{"formula": "C interstitial near the SiO₂/4H-SiC(1-100) interface", "case": "0.9 Å into the 4H-SiC from interface 1, bonded to 3 C at charge +2, bonded to 3 C + 1 Si at charge -4", "xc": "HSE06", "remark": "one site in one model; shallow levels aren't counted; includes a wider rearrangement of the stack; the defect moves or rebonds away from this site", "stable charge with the Fermi level at the VBM of 4H-SiC [e]": 2, "stable charge with the Fermi level at the CBM of 4H-SiC [e]": -3}
{"formula": "O vacancy near the Al₂O₃/4H-SiC(0001) interface", "case": "5.9 Å inside the a-Al₂O₃ layer, measured from interface 1 with the Si-face (0001) of 4H-SiC, site bonded to 3 Al atoms", "xc": "r2SCAN", "remark": "one site in one model; shallow levels aren't counted; includes a wider rearrangement of the stack; a lower structure may be missing", "stable charge with the Fermi level at the VBM of 4H-SiC [e]": 2, "stable charge with the Fermi level at the CBM of 4H-SiC [e]": 0.00}